DFT results

compound & space group & case & theory & remark & result \\
\hline
reactant complex of the gas-phase protolysis Ir(C2H4)2Cp + HCOOH → Ir(C2H4)2(HCOO) + CpH & - & singlet state & r2SCAN-D4//ωB97X-D3(BJ) & not checked against measurements & enthalpy at 298 K relative to the separated reactants -40.3 kJ/mol \\
alpha-quartz SiO2 & P3221 & B on Si's site, net spin 2 μB at charge +1 and 1 μB at charge 0, in a metastable form at charge +1 & HISS & the same atoms are lower as another defect & mass-weighted displacement ΔQ between the charge states (+1/0) 4.05 amu^½ Å; largest displacement of an atom between the charge states (+1/0) 0.57 Å \\
gas-phase dissociative ionization e⁻ + ZnMe(NEtMe) → Zn(NEtMe) + CH3⁺ + 2 e⁻ & - & - & B2GP-PLYP-D3(BJ)//ωB97X-D3(BJ) & not checked against measurements & thermochemical threshold energy at 0 K 12.96 eV \\
amorphous In-Ga-Zn oxide (In:Ga:Zn = 4:2:3) & - & O atom (bonded to 2 Ga and 2 Zn; 2.99 Å from the defect) at an O vacancy holding one H (charge +1; as H on metal; the missing O was bonded to 1 In, 1 Ga and 2 Zn; nearest metals Zn at 1.9 Å, Zn at 2.0 Å, Ga at 2.9 Å, Ga at 3.0 Å and In at 3.7 Å) & LAK on r2SCAN geometries & such values missed their lab check; a learned potential made the glass; includes a lasting rearrangement of the glass; the sign means little, as η is near 1 & quadrupole coupling C_Q of ¹⁷O -2.32 MHz \\
polar orthorhombic ZrO₂ (space group Pca2_1) with 12.5% of the cations replaced by Lu and 12.5% by Nb & - & 0 GPa, Zr₂₄Lu₄Nb₄O₆₄ quasirandom supercell, single configuration, single domain, 1-axis on the long axis, 3-axis on the polarization vector as defined from cubic fluorite & LDA & not checked against measurements & piezoelectric constant e33 -1.78 C/m²; piezoelectric constant e31 -1.47 C/m²; piezoelectric constant e32 -1.71 C/m²; piezoelectric constant e15 -0.23 C/m²; piezoelectric constant e24 0.83 C/m² \\
gas-phase dissociative electron attachment e⁻ + SiHMe3 → SiHMe2 + CH3⁻ & - & - & CCSD(T)//ωB97X-D3(BJ) & not checked against measurements & thermochemical threshold energy at 0 K 3.82 eV \\
gaseous TiF4(NMe3) & - & name: tetrafluoro(trimethylamine)titanium & ωB97M-V without VV10//ωB97X-D3(BJ) & - & dipole moment 5.35 D \\
polar orthorhombic (Pca21) Hf0.5Zr0.5O2 with Gd on 12.5% of the cation sites, Si on 6.25% of the cation sites and compensating vacancies on 3.12% of the O sites & - & stress-free, one quasi-random Hf13Zr13Gd4Si2O62 cell, lowest unconstrained path found for polarization reversal in 32 formula units & HSE06 on r2SCAN+rVV10 geometries & not checked against measurements; a more distorted form of the stress-free polar phase is lower & switching barrier 84.5 meV per formula unit \\
Langmuir–Hinshelwood reaction between Al(N(CH₃)₂)3* and RhCl(CO)₂* yielding Al(N(CH₃)₂)3Cl* and Rh(CO)₂* on the Al/Rh-terminated RhAl(110) slab & - & - & rev-vdW-DF2 & this method puts whole depositions too far uphill & reaction energy (each species adsorbed separately) -0.52 eV \\
bare Ru(0001) slab & - & reaction RuCp2 → C10H9Ru* + H* (by C-H scission; RuCp2 = bis(cyclopentadienyl)ruthenium) at a full inhibitor layer of bis(dimethylamino)dimethylsilane (bound by SiMe2(NMe2)2 → SiC6H17N2* + ½ H2; 1.9 per nm²), supercell area of 1.57 nm² & rev-vdW-DF2//r2SCAN+rVV10 & not checked against measurements; the inhibitors move aside, over an unknown barrier & reaction energy (from the separated reactants to the adsorbed products) 0.26 eV \\
Si(100)-p(2×2) (clean, buckled dimers) & - & surface Si atom (bonded to 3 Si, and to C of the adsorbate; 0.3 Å below the adsorbate-free surface's top heavy atom) beside reacted BMe3 (split into C2H6B (on Si) and CH3 (on Si)), adsorbed at an areal density of 0.85/nm² & r2SCAN on r2SCAN+rVV10 geometries & other products may be lower & Bader charge of Si (ground state) 0.77 e; Bader charge of Si (with the core hole, counting its charge) -0.63 e \\
pristine NiAl(110) & - & surface Ni atom (bonded to 6 Al and 4 Ni, and to Ga of the adsorbate; 0.2 Å below the adsorbate-free surface's top heavy atom) beside intact adsorbed GaCl3, adsorbed at an areal density of 1.08/nm² & PBEsol ΔSCF on r2SCAN+rVV10 geometries & its lab check passed, but had no case like this; at best metastable, as a reacted form is lower & core-level Ni 2p3/2 binding energy (from the Fermi level, calibrated to one measured line) 853.12 eV; core-level Ni 2p3/2 binding-energy shift (relative to the substrate's own line) 0.25 eV \\